DFT results

At the Pollmann-Büttner model on r²SCAN, with the ions' screening level, chalcopyrite lithium indium sulfide shows a direct-exciton E_B with ionic screening included of 0.0768 eV and a phonon-screened direct exciton radius of 12.9 Å.